Simulation summary

aqueous species Pb(NH2OH)2(H2O)4²⁺, octahedral, singlet, ligand bound by 1 O on N and 1 amine N, protonated at O on N and amine N; ligand, in any protonation state: hydroxylamine by ωB97M-V/SMD//B3LYP-D4 with 12 explicit outer waters => total IAO charge on the outer water molecules 0.26 e
[Cu(C3H3N2)2]- (solvent: water), linear, singlet, ligand bound by 2 ring N; ligand, in any protonation state: imidazole by ωB97M-V/SMD//B3LYP-D4 with 12 explicit outer waters => total IAO charge on the outer water molecules -0.33 e
[Co(C2H3O2)(H2O)5]⁺(aq), octahedral, quartet, ligand bound by 1 carboxyl O; ligand, in any protonation state: acetate by ωB97M-V/SMD//B3LYP-D4 with 12 explicit outer waters => total IAO charge on the outer water molecules 0.32 e
[Ni(CHN4)(H2O)5]⁺(aq), octahedral, triplet, ligand bound by 1 ring N; ligand, in any protonation state: tetrazolate by ωB97M-V/SMD//B3LYP-D4 with 12 explicit outer waters => total IAO charge on the outer water molecules 0.26 e
aqueous species Pd(C3H4N2)(H2O)3²⁺, square planar, singlet, ligand bound by 1 ring N, protonated at ring N; ligand, in any protonation state: imidazole by ωB97M-V/SMD//B3LYP-D4 with 12 explicit outer waters (remark: a structure keeps a stray imaginary mode) => total IAO charge on the outer water molecules 0.63 e
aqueous species Hf(C2H5NO2)(OH)2(H2O)3²⁺, pentagonal bipyramidal, singlet, ligand bound by 2 carboxyl O, protonated at amine N; ligand, in any protonation state: glycinate by ωB97M-V/SMD//B3LYP-D4 with 12 explicit outer waters => total IAO charge on the outer water molecules 0.52 e
[Cu(C2H4NO2)(H2O)] dissolved in water, T-shaped, singlet, ligand bound by 1 amine N and 1 carboxyl O; ligand, in any protonation state: glycinate by ωB97M-V/SMD//B3LYP-D4 with 12 explicit outer waters => total IAO charge on the outer water molecules -0.10 e
[BiF(OH)(H2O)3]⁺(aq), square pyramidal, singlet by ωB97M-V/SMD//B3LYP-D4 with 12 explicit outer waters => total IAO charge on the outer water molecules 0.29 e
[VOF(OH)(H2O)3]⁺(aq), singlet state, octahedral geometry by ωB97M-V/SMD//B3LYP-D4 with 12 explicit outer waters => total IAO charge on the outer water molecules 0.50 e
[VOCl2(OH)(H2O)2] dissolved in water, singlet state, octahedral geometry by ωB97M-V/SMD//B3LYP-D4 with 12 explicit outer waters (remark: a species may have a lower form) => total IAO charge on the outer water molecules 0.33 e
[MoOF3(OH)(H2O)]- (solvent: water), octahedral structure, 2S + 1 = 2 by ωB97M-V/SMD//B3LYP-D4 with 12 explicit outer waters => total IAO charge on the outer water molecules -0.15 e
aqueous [HfF(OH)2(H2O)4]⁺, pentagonal bipyramidal, singlet by ωB97M-V/SMD//B3LYP-D4 with 12 explicit outer waters => total IAO charge on the outer water molecules 0.38 e
aqueous species Ru(C3H4N2)(H2O)5²⁺, octahedral, singlet, ligand bound by 1 ring N, protonated at ring N; ligand, in any protonation state: imidazole by ωB97M-V/SMD//B3LYP-D4 with 12 explicit outer waters => total IAO charge on the outer water molecules 0.61 e
aqueous [Pb(C2H4NO2)(H2O)3]⁺, roughly square pyramidal, singlet, ligand bound by 1 amine N and 1 carboxyl O; ligand, in any protonation state: glycinate by ωB97M-V/SMD//B3LYP-D4 with 12 explicit outer waters => total IAO charge on the outer water molecules 0.22 e
aqueous species Mn(C6H5N3)(H2O)5²⁺, octahedral, sextet, ligand bound by 1 ring N, protonated at ring N; ligand, in any protonation state: benzotriazole by ωB97M-V/SMD//B3LYP-D4 with 12 explicit outer waters => total IAO charge on the outer water molecules 0.46 e
aqueous [Mg(NH2OH)(H2O)5]²⁺, octahedral, singlet, ligand bound by 1 O on N, protonated at amine N; ligand, in any protonation state: hydroxylamine by ωB97M-V/SMD//B3LYP-D4 with 12 explicit outer waters => total IAO charge on the outer water molecules 0.39 e
aqueous species Bi(C2H8NO)(OH)(H2O)5³⁺, pentagonal bipyramidal, singlet, ligand bound by 1 alcohol OH, protonated at amine N and coordinated alcohol O; ligand, in any protonation state: ethanolamine by ωB97M-V/SMD//B3LYP-D4 with 12 explicit outer waters => total IAO charge on the outer water molecules 0.59 e
[SiF2(OH)2(H2O)] dissolved in water, trigonal-bipyramidal geometry, singlet state by ωB97M-V/SMD//B3LYP-D4 with 12 explicit outer waters => total IAO charge on the outer water molecules 0.19 e
[Ti(C2H3O2)(OH)3(H2O)] dissolved in water, octahedral, singlet, ligand bound by 2 carboxyl O; ligand, in any protonation state: acetate by ωB97M-V/SMD//B3LYP-D4 with 12 explicit outer waters => total IAO charge on the outer water molecules 0.14 e
aqueous [MoO3(C2H4NO2)(OH)]²⁻, trigonal bipyramidal, singlet, ligand bound by 1 amine N; ligand, in any protonation state: glycinate by ωB97M-V/SMD//B3LYP-D4 with 12 explicit outer waters => total IAO charge on the outer water molecules -0.63 e
[SbF3(OH)3]- (solvent: water), singlet state, octahedral geometry by ωB97M-V/SMD//B3LYP-D4 with 12 explicit outer waters => total IAO charge on the outer water molecules -0.13 e
[Hg(C2H3O2)(H2O)3]⁺(aq), tetrahedral, singlet, ligand bound by 1 carboxyl O; ligand, in any protonation state: acetate by ωB97M-V/SMD//B3LYP-D4 with 12 explicit outer waters (remark: a structure keeps a stray imaginary mode) => total IAO charge on the outer water molecules 0.28 e
aqueous [AsCl4]⁻, seesaw, singlet by ωB97M-V/SMD//B3LYP-D4 with 12 explicit outer waters (remark: a species often fell apart among outer waters) => total IAO charge on the outer water molecules -0.23 e
aqueous species Ce(H2PO4)(H2O)8³⁺, tricapped trigonal prismatic, singlet, ligand bound by 1 phosphoryl O, protonated at phosphoryl O ×2; ligand, in any protonation state: phosphate by ωB97M-V/SMD//B3LYP-D4 with 12 explicit outer waters => total IAO charge on the outer water molecules 0.90 e